Within rVV10, ReW<sub>3</sub>Se<sub>7</sub>Te in P3m1 is found to have a density of states within about 0.4 eV of the Fermi level of 0.215 states/eV per atom, a shear modulus (Hill average) of 30.32 GPa, a Young's modulus (Hill average) of 75.25 GPa, an elastic constant C11 of 151.9 GPa, an elastic constant C12 of 28.85 GPa and an elastic constant C13 of 18.16 GPa.